formula & space group & case & theory & result \\
\hline
CaIn2SnBi2 & Pmc21 & (110) surface, 4.2 Å film & PET-MAD-S 1.6 (machine-learned potential) & γ$_{surf}$ 0.37 J m⁻² \\
CaLaPd4Ga2 & P-6m2 & (11-20) surface, 4.4 Å film & WC & E$_{vac}$ − E$_F$ 3.08 eV \\
monoclinic Ag$_2$SiTe$_3$ & P2$_1$/c & - & optB88-vdW & calculated direct gap E$_g$,dir 0.722 eV \\
FrKScAgCl6 & F-43m & - & HSE06 & mass density 3.600 g cm⁻³; mean nearest-neighbour distance 2.764 Å; length of lattice vector a 10.50 Å; mean separation ⟨d⟩ between francium and its 12 closest neighbors 3.715 Å; mean separation ⟨d⟩ between potassium and its 12 closest neighbors 3.715 Å \\